First-principles data

[rev-vdW-DF2] Mo in place of one Si atom 4.4 Å below the Si-terminated tetragonal MoSi2(112) surface: Mo height above the topmost atoms of the clean surface = -3.68 Å, off-site displacement of Mo = 0.68 Å, d_Mo–Mo (Mo atom to closest Mo) = 2.48 Å, Mo–Si NN distance = 2.63 Å, Bader charge of the molybdenum atom = 0.29 e, maximum displacement of the host atoms = 0.53 Å
[rev-vdW-DF2] Mo_Si in TiSi2(111) (C54 phase, Si termination, depth 0.6 Å), axes chosen so that a < b < c (remark: the clean surface is partly reconstructed): Mo height above the topmost atoms of the clean surface = -1.27 Å, off-site displacement of Mo = 0.66 Å, Mo–Si NN distance = 2.46 Å, Mo–Ti NN distance = 2.55 Å, Bader charge of the molybdenum atom = -0.48 e, maximum displacement of the host atoms = 0.26 Å
[rev-vdW-DF2] Mo substituting for one Rh atom at a depth of 2.2 Å in Rh(111): Mo height above the topmost atoms of the clean surface = -2.08 Å, off-site displacement of Mo = 0.07 Å, Mo–Rh NN distance = 2.60 Å, Bader charge of the molybdenum atom = 1.04 e, maximum displacement of the host atoms = 0.04 Å
[rev-vdW-DF2] one Mo dopant at a first-layer Al lattice site of the Al(111) slab: Mo height above the topmost atoms of the clean surface = -0.28 Å, off-site displacement of Mo = 0.28 Å, Mo–Al NN distance = 2.63 Å, Bader charge of the molybdenum atom = -1.52 e, maximum displacement of the host atoms = 0.10 Å